Simulation summary

Hf2RuNiSi2 (No. 166); revPBE; theoretical band gap: 0.00 eV
Hf2ZrTi2S10, sheet, +1% uniaxial strain in its plane, at right angles to a shortest lattice vector; r2SCAN+rVV10; ionization energy: 6.40 eV